Computed values

Rh2MnIn (space group P4/mmm), spins 120° spiral; DFT (PBEsol); mean distance to the nearest neighbour 2.649 Å
ScAg5As (space group P4/mmm), +2% biaxial strain in the (001) plane, other dimensions held; DFT (r2SCAN); mean distance to the nearest neighbour 2.814 Å; shortest distance from Sc to its first shell of neighbours 2.966 Å; longest distance from Sc to its first shell of neighbours 3.086 Å
Ba2CuInO3S (space group P4/nmm), applied [110]–[001] shear of +3%; DFT (r2SCAN); mean distance to the nearest neighbour 2.323 Å; shortest distance from O to its first shell of neighbours 2.106 Å; longest distance from O to its first shell of neighbours 2.125 Å
Na2FeC5N6H4O3 (space group Pnnm), -3% (001) biaxial strain, out-of-plane dimension fixed; DFT (PBEsol); mean distance to the nearest neighbour 1.253 Å; shortest distance from Na to its first shell of neighbours 2.413 Å; longest distance from Na to its first shell of neighbours 2.479 Å
Cs2MnF5 (cesium manganese fluoride) (space group P4/mmm), +1.5% (001) biaxial strain, out-of-plane dimension fixed; DFT (PBEsol) (remark: not the ground state); mean distance to the nearest neighbour 2.215 Å; shortest distance from Mn to its first shell of neighbours 1.864 Å; longest distance from Mn to its first shell of neighbours 1.864 Å
LuAgO2 (space group P63/mmc), +1.12% shear strain between [0001] and [1-100]; hybrid DFT (HSE06); mean distance to the nearest neighbour 2.110 Å; shortest distance from Lu to its first shell of neighbours 2.243 Å; longest distance from Lu to its first shell of neighbours 2.243 Å
Ca2NiO3F (space group P4/nmm), on the lattice of Sr2NiO3F; DFT (r2SCAN); mean distance to the nearest neighbour 2.147 Å; mean distance from the Ca site to its 9 nearest neighbours 2.642 Å
ordered Zn0.2Hg0.8Se0.4Te0.6 (space group C2/m), fixed CdHg4Se2Te3 cell; DFT (PBEsol); mean distance to the nearest neighbour 2.835 Å; mean distance from the Zn site to its 6 nearest neighbours 2.801 Å
Cs2AgBr7 (cesium silver bromide) (space group I4/mmm), fixed Rb2AgBr7 cell; hybrid DFT (HSE06); mean distance to the nearest neighbour 2.800 Å; mean distance from the Cs site to its 12 nearest neighbours 4.066 Å
Au4Zn5 (space group I4/mmm), on the lattice of Cu4Zn5; DFT (r2SCAN); mean distance to the nearest neighbour 2.529 Å; mean distance from the Au site to its 12 nearest neighbours 2.639 Å
intermetallic V6Ru7 (space group R-3m), uniaxially strained by +1.5% along [0001], zero transverse strain; DFT (r2SCAN); mean distance to the nearest neighbour 2.498 Å; shortest distance from Ru to its first shell of neighbours 2.393 Å; longest distance from Ru to its first shell of neighbours 3.002 Å
ordered PbMgS0.5Se1.5 (space group P4mm), +3% (110) biaxial strain, out-of-plane dimension fixed; hybrid DFT (HSE06); mean distance to the nearest neighbour 2.671 Å; shortest distance from Se to its first shell of neighbours 2.641 Å; longest distance from Se to its first shell of neighbours 3.695 Å
Zr3ReAl3Si2 (space group P-62m), +3% uniaxial strain along [0001], other dimensions held; DFT (r2SCAN); mean distance to the nearest neighbour 2.668 Å; shortest distance from Si to its first shell of neighbours 2.585 Å; longest distance from Si to its first shell of neighbours 2.890 Å
ordered Ga0.2Al0.8P0.2As0.8 (space group R3m), applied [1-100]–[11-20] shear of +2.25%; DFT (r2SCAN); mean distance to the nearest neighbour 2.421 Å; shortest distance from Al to its first shell of neighbours 2.375 Å; longest distance from Al to its first shell of neighbours 2.458 Å
Be2Zn3S3Te2 (space group R3m), applied [0001]–[1-100] shear of +1.8%; hybrid DFT (HSE06); mean distance to the nearest neighbour 2.304 Å; shortest distance from Be to its first shell of neighbours 2.074 Å; longest distance from Be to its first shell of neighbours 2.417 Å
SnSeTe, freestanding sheet, biaxial in-plane strain ε = +1%; r2SCAN+rVV10; mean distance to the nearest neighbour 2.819 Å; height between the outermost atoms 9.960 Å; shortest distance from Se to its first shell of neighbours 2.772 Å; longest distance from Se to its first shell of neighbours 2.772 Å
InGa3N4 (space group R3m), +1.5% shear strain between [0001] and [1-100]; DFT (r2SCAN); mean distance to the nearest neighbour 1.962 Å; shortest distance from In to its first shell of neighbours 2.084 Å; longest distance from In to its first shell of neighbours 2.173 Å
ordered Ba0.5Ca0.5TiO3 (space group Amm2), +3% (010) biaxial strain, out-of-plane dimension fixed; DFT (r2SCAN); mean distance to the nearest neighbour 2.033 Å; shortest distance from Ca to its first shell of neighbours 2.389 Å; longest distance from Ca to its first shell of neighbours 3.051 Å
wolframite InNbO4, uniaxially strained by +1.5% along [010], zero transverse strain; DFT (r2SCAN); mean distance to the nearest neighbour 1.961 Å; shortest distance from Nb to its first shell of neighbours 1.890 Å; longest distance from Nb to its first shell of neighbours 2.168 Å
In2CuTiS4 (space group Amm2), on the lattice of In2CuMnS4; DFT (PBEsol); mean distance to the nearest neighbour 2.395 Å; mean distance from the Ti site to its 4 nearest neighbours 2.314 Å
Mo2As3 (molybdenum arsenide) (space group C2/m), uniaxially strained by +2% along [001], zero transverse strain; DFT (r2SCAN); mean distance to the nearest neighbour 2.520 Å; shortest distance from As to its first shell of neighbours 2.495 Å; longest distance from As to its first shell of neighbours 2.632 Å
ordered Sc4.5Al1.5N (space group P-3m1), +3% (0001) biaxial strain, out-of-plane dimension fixed; DFT (r2SCAN); mean distance to the nearest neighbour 2.424 Å; shortest distance from Sc to its first shell of neighbours 2.217 Å; longest distance from Sc to its first shell of neighbours 2.243 Å
γ-TiAl, applied [110]–[001] shear of +3%; DFT (r2SCAN); mean distance to the nearest neighbour 2.800 Å; shortest distance from Ti to its first shell of neighbours 2.800 Å; longest distance from Ti to its first shell of neighbours 2.885 Å
intermetallic V5Ir4Pd (space group P4/mmm), fixed Nb5Ir4Pd cell; DFT (r2SCAN); mean distance to the nearest neighbour 2.762 Å; mean distance from the V site to its 12 nearest neighbours 2.826 Å